Simulation summary

| Crystal | Space group | Case | Method | Remark | Result |
|---|---|---|---|---|---|
| ordered CdS0.25Se0.75 | Cm | arsenic substituting for selenium (AsSe) (site 1 of 3), site fraction 1/12 | GGA-PBEsol | doubtful: the moment doesn't fit the electron count, so bands are partly filled on this k-mesh | net spin moment of the cell 0.556 μB; largest spin moment on one atom 0.136 μB |
| GeSiW | Ibam | (100) face, 4.0 Å thick film | GGA-PBEsol | - | density of states within about 0.2 eV of the Fermi level 0.705 states/eV per atom |
| NiAs-type NiTe | P63/mmc | (11-20) surface, 4.0 Å film | GGA-PBE | - | work function 4.12 eV |
| SnC | P63mc | neutral C vacancy (site 2 of 2), 32-atom cell, C-rich | vdW-DF-cx | doubtful: it includes the strain energy of another functional's geometry | defect formation energy 0.13 eV |
| BiSbTe3 | R3m | silicon substituting for bismuth (SiBi), site fraction 1/7 | PBE+D3(BJ) | - | lattice constant a 4.291 Å; lattice constant c 30.15 Å; mean distance from the doped site to its 6 nearest neighbours 3.017 Å; change in volume per atom -1.338 % |
| NbTaO4 | Cm | - | PBE+D3(BJ) | - | energy of formation -2.27 eV/atom |
| AlGa2In2P5 | R3m | - | GGA-PBEsol | - | mean electron mass 0.11 m_e |
| WMoS4 | P-6m2 | neutral W-on-Mo antisite, 24-atom cell, from the pure elements | DFT-LDA | doubtful: it includes the strain energy of another functional's geometry | defect formation energy 0.23 eV |